Computed values

Q: What does LDA give for the point defect H$_\text{O}$ (next to 1 Ge) in Bi$_{2}$Ge$_{3}$O$_{9}$ [P6$_{3}$/m] (1 in 18)?
A: The net spin moment of the cell is 1 μB and the largest spin moment on one atom is 0.572 μB.

Task: estimate the r²SCAN result for CdHg$_{3}$ZnSe$_{5}$ [Imm2].
Answer: formation energy -0.46 eV/atom

Task: estimate the r2SCAN+D3(BJ)-ATM result for Bi substituting for Se in MgZnSeTe [R3m] (1 in 16).
Answer: substitution energy 3.65 eV

Task: estimate the PET-OMat-S (machine-learned potential) result for HfTaGa [Ima2].
Answer: volume 18.3 Å³/atom

Q: What does GGA-PBEsol give for the point defect H$_\text{i}^{0}$ in TiW [R3] (32-atom cell, W-rich)?
A: The formation energy is -0.78 eV.

Task: estimate the r²SCAN result for a (11$\bar{2}$0) slab of Tl$_{3}$AsSe$_{3}$ [R3m] (9.8 Å film).
Answer: mean distance to the nearest neighbour 2.683 Å, distance between the film's outermost nuclei 8.943 Å and shortest distance between two atoms 2.369 Å

Task: estimate the r²SCAN result for Hg$_{2}$Zn$_{3}$SeS$_{2}$Te$_{2}$ [Cm].
Answer: formation energy -0.51 eV/atom

Task: estimate the HSE result for the (100) surface of Zr2TiGa2 [P4/mbm] (3.5 Å film) (remark: doubtful: it includes the strain energy of another functional's geometry).
Answer: surface energy 2.14 J/m2

Q: What does GGA-PBEsol give for Co substituting for Pd in TiPd2In [Fm-3m] (1 in 16)?
A: The density of states within about 0.4 eV of the Fermi level is 0.763 states/eV per atom, the spin polarisation near the Fermi level is -1.24 %, the net spin moment of the cell is 0.796 μB and the largest spin moment on one atom is 0.931 μB.

Task: estimate the GGA-PBEsol result for a neutral La vacancy in MgLaAu4Zn2 [R-3m] (32-atom cell, from the pure elements).
Answer: formation energy 4.31 eV

Q: What does HSE give for the (110) surface of Mg2NbIr [F-43m] (4.5 Å film)?
A: The computed band gap is 0.00 eV.

Q: What does HSE06+D3(BJ) give for the point defect O$_\text{i}^{0}$ in CaSb$_{2}$F$_{12}$ [C2] (45-atom cell)?
A: The computed widest gap near the Fermi level is 5.727 eV and the computed gap between filled and empty levels is 5.727 eV.

Q: What does HSE give for the (10-11) surface of Mg6Pt2Ag [P-3m1] (10.8 Å film) (remark: doubtful: it includes the strain energy of another functional's geometry)?
A: The surface energy is 0.83 J/m2.

Q: What does r2SCAN+D3(BJ) give for the point defect Ga$_\text{N}^{0}$ (next to 1 B) in Ga$_{2}$BN$_{3}$ [Imm2] (30-atom cell, from the pure elements) (remark: doubtful: it includes the strain energy of another functional's geometry)?
A: The formation energy is 7.23 eV.

Task: estimate the GGA-PBEsol result for a (010) slab of Ti$_{5}$NbIr$_{6}$ [Immm] (10.5 Å film).
Answer: work function 4.57 eV

Task: estimate the MACE-MPA-0 (machine-learned potential) result for In$_{4}$PAsSb$_{2}$ [P3m1].
Answer: lowest optical phonon at the zone centre (negative if imaginary) 30.73 cm⁻¹